Calculated properties

InAl$_{2}$P$_{3}$ in I-4m2, +2% biaxial strain in the (001) plane, other dimensions held by MS-B86bl -> energy relative to the unstrained structure 9.464 meV/atom, average in-plane normal stress (+ tensile, − compressive) 3.302 GPa
RbNa2LaI6 in R3 by AM05 (remark: doubtful: it includes the strain energy of another functional's geometry) -> formation energy from the elements -1.47 eV/atom
Hg$_{3}$ZnTe$_{4}$ in Amm2 by HSE -> theoretical smallest valence-to-conduction band gap at the same k-point 0.371 eV
Ir$_{2}$GaAl in P4/mmm by LDA -> bulk modulus K 263 GPa
SrPtH$_{2}$ in R-3m by PET-MAD-S 1.6 (machine-learned potential) -> bulk modulus K 48 GPa
Te in P3$_{1}$21, +1% uniaxial strain along [0001] by QSGW -> theoretical E$_{g}$ 1.06 eV [lab value: unstrained Te (P3121): band gap = 0.33 eV (298 K)]
Au$_{2}$Ga$_{2}$Se$_{3}$Te in C2 by r²SCAN -> cell volume per atom 25.9 Å^3/atom
HfNbC in Fmmm by PET-OMat-S (machine-learned potential) -> cell volume per atom 13.9 Å^3/atom
Ti$_{3}$NbPd$_{2}$ in P4/mmm by HSE -> formation energy from the elements -0.40 eV/atom
Sr$_{6}$S$_{5}$Se in C2/m by r2SCAN+D3(BJ)-ATM -> cell volume per atom 27.7 Å^3/atom
Al$_{2}$PSb in R3m, at 4 GPa by GGA-PBEsol -> lattice constant a 4.027 angstrom, c lattice constant 39.71 angstrom, ρ 3.693 g/cm³, average nearest-neighbor distance 2.424 angstrom, minimum first-shell distance around P 2.333 angstrom, maximum distance from P to its first-shell neighbors 2.415 angstrom
B3PAsSb in P3m1, -0.75% biaxial strain in the (0001) plane by PET-MAD-S 1.6 (machine-learned potential) -> energy relative to the unstrained structure 1.791 meV/atom, average in-plane normal stress (+ tensile, − compressive) -2.700 GPa